DFT results

* ordered Sn0.75Ge0.25O in I4mm: HSE06 hybrid DFT (remark: doubtful: it includes the strain energy of another functional's geometry) mixing energy relative to SnO and GeO in the P4/nmm structure 6.732 meV per atom